Computed values

Within r2SCAN+U, tetragonal RaCuAmO₂(BO₃) (P4bm, No. 100) is found to have a mean Bader basin volume (Ra) of 24.9 Å³, a mean Bader basin volume (Cu) of 10.1 Å³, a mean Bader basin volume (Am) of 16.6 Å³, a mean Bader basin volume (B) of 1.5 Å³ and a mean Bader basin volume (O) of 12.8 Å³. orthorhombic CsEuZnO₃ (Cmcm, No. 63) was studied in DFT-r2SCAN, where its mean Bader basin volume (Cs) equals 35.0 Å³, its mean Bader basin volume (Eu) equals 15.8 Å³, its mean Bader basin volume (Zn) equals 10.8 Å³ and its mean Bader basin volume (O) equals 17.0 Å³. Within DFT-r2SCAN, orthorhombic ScFe₂Si₂ (Pbcm, No. 57) is found to have a mean Bader basin volume (Sc) of 9.9 Å³, a mean Bader basin volume (Fe) of 13.0 Å³ and a mean Bader basin volume (Si) of 15.0 Å³. Within DFT-r2SCAN, orthorhombic Hf₄Fe₃Pd (Pmmm, No. 47) is found to have a mean Bader basin volume (Hf) of 14.3 Å³, a mean Bader basin volume (Fe) of 17.6 Å³ and a mean Bader basin volume (Pd) of 21.2 Å³.